Computed values

Within PBEsol, CuAu-type InCuS2 is found to have a G_VRH of 26.38 GPa, a polycrystalline Young's modulus (Hill) of 70.97 GPa, a stiffness matrix element C11 of 124.2 GPa, a stiffness matrix element C12 of 41.62 GPa, a stiffness matrix element C13 of 64.94 GPa and a stiffness matrix element C33 of 96.64 GPa. Within LDA, ordered GeSe0.25Te0.75 in Cmmm is found to have a G_VRH of 48.35 GPa, a polycrystalline Young's modulus (Hill) of 114.5 GPa, a polycrystalline Poisson's ratio ν (Hill average) of 0.184, an isotropic aggregate VP of 4.408 km s⁻¹, an isotropic aggregate VS of 2.744 km s⁻¹ and a Debye temperature (elastic) of 310.8 K. Zr3Ca2O8 in C2/m was studied in rigid-ion Morse (force field), where its G_VRH equals 43.27 GPa, its polycrystalline Young's modulus (Hill) equals 115.5 GPa, its polycrystalline Poisson's ratio ν (Hill average) equals 0.334, its isotropic aggregate VP equals 6.432 km s⁻¹, its isotropic aggregate VS equals 3.209 km s⁻¹ and its Debye temperature (elastic) equals 438.1 K. GaAlCaSe4 in Ama2 was studied in MACE-MPA-0 (machine-learned potential), where its G_VRH equals 15.17 GPa, its polycrystalline Young's modulus (Hill) equals 39.73 GPa, its polycrystalline Poisson's ratio ν (Hill average) equals 0.310, its isotropic aggregate VP equals 3.667 km s⁻¹, its isotropic aggregate VS equals 1.925 km s⁻¹ and its Debye temperature (elastic) equals 215.7 K. CaNaSeCl in R3m was studied in PET-OMat-S (machine-learned potential), where its G_VRH equals 11.45 GPa, its polycrystalline Young's modulus (Hill) equals 29.79 GPa, its stiffness matrix element C11 equals 53.45 GPa, its stiffness matrix element C12 equals 18.17 GPa, its stiffness matrix element C13 equals 13.88 GPa and its stiffness matrix element C33 equals 33.01 GPa. MgCd2STe2 in I-4m2 was studied in PET-OMAD-S+D3(BJ) (machine-learned potential), where its G_VRH equals 11.52 GPa, its polycrystalline Young's modulus (Hill) equals 31.97 GPa, its stiffness matrix element C11 equals 71.13 GPa, its stiffness matrix element C12 equals 28.69 GPa, its stiffness matrix element C13 equals 42.54 GPa and its stiffness matrix element C33 equals 57.70 GPa. Within PET-OMAD-S (machine-learned potential), Ga2Rh3Ca in P6/mmm is found to have a G_VRH of 65.74 GPa, a polycrystalline Young's modulus (Hill) of 170.1 GPa, a stiffness matrix element C11 of 199.8 GPa, a stiffness matrix element C12 of 74.54 GPa, a stiffness matrix element C13 of 114.3 GPa and a stiffness matrix element C33 of 262.3 GPa. Within MACE-MPA-0 (machine-learned potential), Hf2SiP3 in P-4m2 is found to have a G_VRH of 84.38 GPa, a polycrystalline Young's modulus (Hill) of 212.3 GPa, a stiffness matrix element C11 of 257.4 GPa, a stiffness matrix element C12 of 98.79 GPa, a stiffness matrix element C13 of 88.33 GPa and a stiffness matrix element C33 of 252.0 GPa. Ba2CN2Cl2 in C2/m was studied in HSE06, where its G_VRH equals 13.23 GPa, its polycrystalline Young's modulus (Hill) equals 35.49 GPa, its maximum zone-centre vibrational frequency of the computational cell equals 2033 cm^-1, its polycrystalline Poisson's ratio ν (Hill average) equals 0.341, its isotropic aggregate VP equals 3.876 km s⁻¹ and its isotropic aggregate VS equals 1.902 km s⁻¹. CaMgPt2O6 in R3 was studied in MACE-MPA-0+D3(BJ) (machine-learned potential), where its G_VRH equals 57.86 GPa, its polycrystalline Young's modulus (Hill) equals 156.1 GPa, its stiffness matrix element C11 equals 257.1 GPa, its stiffness matrix element C12 equals 148.5 GPa, its stiffness matrix element C13 equals 137.8 GPa and its stiffness matrix element C33 equals 202.2 GPa. Mo4SiC2P in P-6m2 was studied in PET-OMAD-S (machine-learned potential), where its G_VRH equals 81.48 GPa, its polycrystalline Young's modulus (Hill) equals 217.1 GPa, its stiffness matrix element C11 equals 269.5 GPa, its stiffness matrix element C12 equals 140.2 GPa, its stiffness matrix element C13 equals 223.6 GPa and its stiffness matrix element C33 equals 357.9 GPa. CdZnMgSeTe2 in C2 was studied in PET-OMat-S (machine-learned potential), where its G_VRH equals 16.78 GPa, its polycrystalline Young's modulus (Hill) equals 44.14 GPa, its maximum zone-centre vibrational frequency of the computational cell equals 264.7 cm^-1, its formation energy referenced to the Imm2 phases of MgZn2SeTe2 and MgCd2SeTe2 equals 0.485 meV per atom, its polycrystalline Poisson's ratio ν (Hill average) equals 0.315 and its isotropic aggregate VP equals 3.601 km s⁻¹. GaIn3Ca2Te8 in Pm was studied in PBEsol, where its G_VRH equals 14.53 GPa, its polycrystalline Young's modulus (Hill) equals 37.28 GPa, its polycrystalline Poisson's ratio ν (Hill average) equals 0.283, its isotropic aggregate VP equals 2.934 km s⁻¹ and its isotropic aggregate VS equals 1.615 km s⁻¹. Within PBEsol, CaSc2HfO6 in R-3 is found to have a G_VRH of 62.94 GPa, a polycrystalline Young's modulus (Hill) of 158.4 GPa, a stiffness matrix element C11 of 296.0 GPa, a stiffness matrix element C12 of 97.42 GPa and a stiffness matrix element C13 of 42.74 GPa. ordered Ta0.5Nb0.5Te in P-62m was studied in MACE-MPA-0 (machine-learned potential) (remark: doubtful: it relaxed to a cell whose proportions differ from the given one's by over 8%), where its G_VRH equals 58.40 GPa, its polycrystalline Young's modulus (Hill) equals 155.1 GPa, its maximum zone-centre vibrational frequency of the computational cell equals 179.8 cm^-1, its polycrystalline Poisson's ratio ν (Hill average) equals 0.328, its isotropic aggregate VP equals 4.636 km s⁻¹ and its isotropic aggregate VS equals 2.348 km s⁻¹. Within HSE06+D3(BJ), Al3InO4Cl4 in Fmm2 is found to have a G_VRH of 33.33 GPa, a polycrystalline Young's modulus (Hill) of 82.19 GPa, a maximum zone-centre vibrational frequency of the computational cell of 817.6 cm^-1, a formation energy referenced to the Pmmn phases of InOCl and AlOCl of 38.61 meV per atom and a polycrystalline Poisson's ratio ν (Hill average) of 0.233.